Simulation summary

Within PBEsol (partly with r2SCAN force constants) + T-matrix and Boltzmann transport, the point defect I(C) in 4H-silicon carbide (polytype 4H, site C_h, q = +3, N_def = 1E20 cm^-3, carrier scattering excluded, direction-averaged) (remark: the same calculation in r2SCAN missed its lab check on dopants that give free carriers; the defect's scattering is probably a little low; from a small supercell, whose images affect the defect strongly) is found to have a kL (T = 200 K) of 186 W/m-K, a kL (T = 400 K) of 102 W/m-K and a kL (T = 600 K) of 74.4 W/m-K.